First-principles data

| Formula | Symmetry | Case | Functional | Remark | Result |
|---|---|---|---|---|---|
| the reaction cyclo[C(CHCH3)CHCHCHCH]* → cyclo[C(CHCH3)CCHCHCH]* + H* on Si-terminated NiSi2(111) | - | - | r2SCAN+rVV10//rev-vdW-DF2 | the same calculation in rev-vdW-DF2 missed its lab check | activation barrier from the adsorbed reactant 1.61 eV; energy of the transition state relative to the gas-phase reactant -0.84 eV |
| aqueous cleavage of the Si-O bond of Si(OH)3-OCH3 (a cluster model of deposited SiO2) by water | - | in pure water, 3 extra waters treated explicitly, associative pathway other than the most favorable one found | r2SCAN-D4/SMD//B3LYP-D4 | this method missed its lab check | Gibbs energy barrier at 25 °C (largest rise from the reactants or any minimum reached first) 76.4 kJ/mol |
| hydrogenated amorphous silicon carbide (SiC:H) with 42% H (modelled as Si40C44H60) | - | reaction Si-H + HF → Si-F + H2 of one molecule with one Si-H bond, at one 1.48 Å bond picked as typical, with the attacked Si bonded to 1 H and 3 C, and the leaving H to 1 Si, at the transition state | r2SCAN+rVV10 | the glass is a bond-switching model | imaginary wavenumber with the rest of the glass held still 650 cm-1; distance from the attacked Si to the leaving H 1.74 Å; distance from the attacked Si to the molecule's F 2.15 Å; distance from the molecule's F to the transferred H 1.33 Å; distance from the leaving H to the transferred H 0.86 Å |
| clean C54-TiSi$_2$(001) surface | - | reaction [C4H7O]* + Ru(tmm)(CO)3 → [C4H7O]Ru(tmm)(CO)2* + CO (Ru(tmm)(CO)3 = tricarbonyl(trimethylenemethane)ruthenium) at a full inhibitor layer of butanal (bound by butanal → C4H7O* + H*; 3.8 per nm²), slab cell with a surface area of 1.57 nm² | r2SCAN+rVV10 | not checked against measurements; the slab has a lower form | reaction energy (from the separated reactants to the adsorbed products) 0.06 eV; reaction energy (from the separated reactants to the separated products) 0.99 eV |
| monoclinic HfO2 | P21/c | Mo on Hf's site, charge -2, spin 1, about C1 symmetry, nucleus: Mo with 6 O at 2.06 to 2.36 Å, part of the defect and with the most spin | PBEsol on HSE06 geometries | this charge is never the stable one | net spin on the atom (in its Voronoi cell) 1.681 electrons |
| HfF$_4$(100) with one added HfF$_4$ unit | - | reaction Hf* + F* + Al(CH3)3(g) → Hf(CH3)* + AlF(CH3)2(g) at the added Hf atom (originally bonded to 6 F), A = 1.52 nm² per surface cell | rev-vdW-DF2//r2SCAN+rVV10 | not checked against measurements | reaction energy of the ligand's uptake 0.22 eV |
| Si(100)-(2×1):Cl with one Cl per dimer atom | - | slab cell with a surface area of 1.18 nm² | r2SCAN+rVV10 | - | highest occupied level of the slab (relative to vacuum) -6.22 eV; lowest unoccupied level of the slab (relative to vacuum) -4.71 eV |
| AlSb | - | Zn substituting for Al (Zn$_\text{Al}$), [defect] = 1×10²⁰ cm⁻³, q = -1, ignoring scattering from mobile carriers | PBEsol (partly with r2SCAN force constants) + T-matrix and Boltzmann transport | the same calculation in r2SCAN missed its lab check on dopants that give free carriers; the defect's scattering is probably a little low | mean phonon-defect scattering rate from the force-constant change alone (0.5 THz) 0.0036 ns⁻¹; mean phonon-defect scattering rate from the force-constant change alone (1 THz) 0.089 ns⁻¹; mean phonon-defect scattering rate from the force-constant change alone (1.5 THz) 2.8 ns⁻¹; mean phonon-defect scattering rate from the force-constant change alone (2 THz) 9.1 ns⁻¹; mean phonon-defect scattering rate from the force-constant change alone (3 THz) 3.8 ns⁻¹ |
| interstitial C at the coincidence interface of NiAl(110) with Ta-terminated WC-type TaN(0001) | - | one solute atom per 1.51 nm², matched at 13:20 surface cells, rotated by 16.1°, TaN strained by 1.5% and -0.6% | r2SCAN meta-GGA | this method missed its lab check; an idealized interface, with no sites tried inside the TaN; a lower, rearranged form isn't counted; the host has moments that may be an artifact; the conductor would break within itself first | Rice-Wang change in the work of separation per solute atom (negative if embrittling) (solute on the NiAl fracture surface) 0.88 eV; change in the work of separation per area (solute on the NiAl fracture surface) 0.09 J/m² |
| Ta(CH3C(CH2)(CH3)N)(N(CH3)2)3 adsorbed on Al-terminated Al3Ta(110) | - | - | r2SCAN+rVV10//rev-vdW-DF2 | the same calculation in rev-vdW-DF2 missed its lab check; some starts fell apart, so it may be short-lived | formation energy (against Ta(s), CH4(g), NH3(g) and H2(g)) 6.23 eV |
| AsGa | F-43m | beryllium on the gallium sublattice at the Ga-core 30° Shockley partial dislocation, Burgers vector 1/6⟨112⟩, line along ⟨110⟩, glide plane (111), core structure: glide set, with its core atoms paired along the line, one defect per 16.0 Å of line | HSE06 on r2SCAN geometries | not checked against measurements | most stable charge state (at the core, Fermi level at mid-gap) 1 e; most stable charge state (in the bulk, Fermi level at mid-gap) -1 e |
| *CH$_3$CCH$_3$ + *O → *CH$_3$CCH$_2$ + *OH on W(110) | - | - | optB88-vdW//rev-vdW-DF2 | the same calculation in rev-vdW-DF2 missed its lab check | activation barrier from the separately adsorbed reactants 1.23 eV |